DFT-HSE06 run on tetragonal BeHgTe2 (space group I-42d, no. 122) finished: lattice thermal conductivity along a at 300 K by the Boltzmann equation in HSE06 = 2.38 W/(m K), lattice thermal conductivity along b at 300 K by the Boltzmann equation in HSE06 = 2.38 W/(m K), lattice thermal conductivity along c at 300 K by the Boltzmann equation in HSE06 = 2.19 W/(m K), free path beyond which half of the heat is carried at 300 K by the Boltzmann equation in HSE06 = 160.2 nm, mean lattice thermal conductivity with one isotope of each element at 300 K by the Boltzmann equation in HSE06 = 2.33 W/(m K), share of the heat-carrying phonons' scattering that is by four-phonon collisions at 300 K by the Boltzmann equation in HSE06 = 19.0 %
DFT-r2SCAN run on skutterudite Co2Ge3S3 finished: shear modulus = 92 GPa, Young's modulus = 219 GPa
r²SCANh, of the electrons alone, at long wavelengths run on Na2Ti3O7 (space group P21/m) finished: birefringence = 0.237, refractive index = 1.980
DFT-r2SCAN run on tetragonal HfO4Si (space group I4_1/amd, no. 141) finished: density = 6.95 g/cm³, energy above competing phases = -40 meV/atom, cohesive energy = 7.18 eV/atom; vs experimental value: density 7 g/cm³ (hafnon, zircon type)
DFT-HSE06 run on monoclinic CdCu2Se2SnTe2 (space group C2, no. 5) finished: calculated band gap = 0.73 eV
DFT-r2SCAN run on orthorhombic Li4O4Ti (space group Cmcm, no. 63), (110) slab finished: ionization energy = 5.41 eV
r²SCAN+U run on monoclinic AlCrO8W2 (space group P2/c, no. 13) (remark: without scattering by spins) finished: lattice thermal conductivity along a at 300 K by the Boltzmann equation in r2SCAN+U = 10.98 W/(m K), lattice thermal conductivity along b at 300 K by the Boltzmann equation in r2SCAN+U = 9.12 W/(m K), lattice thermal conductivity along c at 300 K by the Boltzmann equation in r2SCAN+U = 9.81 W/(m K), lattice thermal conductivity in its best direction at 300 K by the Boltzmann equation in r2SCAN+U = 11.07 W/(m K), mean lattice thermal conductivity with one isotope of each element at 300 K by the Boltzmann equation in r2SCAN+U = 9.78 W/(m K)
DFT-r2SCAN run on YSc3Ni4 (space group R-3m), (01-15) surface, no spin finished: work function = 3.27 eV
isotropic Eliashberg theory in PBEsol run on tetragonal CuLa4 (space group I4/m, no. 87) finished: superconducting temperature by isotropic Eliashberg theory = 6.9 K
DFT-HSE06 run on orthorhombic Al2Mo3O12 finished: calculated band gap = 5.29 eV
r²SCAN+rVV10 run on rhombohedral Fe6Ta7 (space group R-3m, no. 166) finished: magnetic moment = 0.00 μB per atom
Boltzmann equation in PET-OMat, on a structure that the potential relaxed and DFT didn't run on trigonal BaMnO6Te (space group P312, no. 149), temperature: 300 (remark: without scattering by spins) finished: mean lattice thermal conductivity at 300 K by the Boltzmann equation in a learned potential = 5.59 W/(m K), lattice thermal conductivity in its best direction at 300 K by the Boltzmann equation in a learned potential = 6.58 W/(m K), lattice thermal conductivity in its worst direction at 300 K by the Boltzmann equation in a learned potential = 3.62 W/(m K), ratio of the best direction's lattice thermal conductivity to the worst's at 300 K by the Boltzmann equation in a learned potential = 1.82, mean lattice thermal conductivity with one isotope of each element at 300 K by the Boltzmann equation in a learned potential = 5.65 W/(m K), lattice thermal conductivity along a at 300 K by the Boltzmann equation in a learned potential = 6.58 W/(m K)
DFT-r2SCAN run on rhombohedral Ba5OS4 (space group R-3m, no. 166) finished: strength of the strongest infrared line = 1456 km/mol per formula unit, strength per volume of all the infrared lines = 14.86 km/mol per Å³, share of the strongest infrared line in the strength of all = 32 %, highest vibration at Γ, without the longitudinal shift = 300 cm⁻¹
DFT-r2SCAN run on monoclinic AsRhSb (space group P2_1/c, no. 14) finished: lattice thermal conductivity along a at 300 K by the Boltzmann equation in r2SCAN = 20.11 W/(m K), lattice thermal conductivity along b at 300 K by the Boltzmann equation in r2SCAN = 21.64 W/(m K), lattice thermal conductivity along c at 300 K by the Boltzmann equation in r2SCAN = 21.41 W/(m K), free path beyond which half of the heat is carried at 300 K by the Boltzmann equation in r2SCAN = 87.1 nm, mean lattice thermal conductivity with one isotope of each element at 300 K by the Boltzmann equation in r2SCAN = 20.81 W/(m K), share of the heat-carrying phonons' scattering that is by four-phonon collisions at 300 K by the Boltzmann equation in r2SCAN = 3.9 %
r²SCAN+rVV10 run on anticotunnite Cs2Se, (210) slab finished: surface energy = 0.31 J/m²
DFT-r2SCAN run on tetragonal ordered Cd0.5Zn0.5Te (space group I-42d, no. 122) finished: volume = 31.7 Å³ per atom